Computed values

Formula, Space group, Case, Method, E_vac − E_VBM [eV]
ScLiK2Cl6 (100) surface, "I4/m, tetragonal", thickness t = 13.8 Å, HSE06, 7.89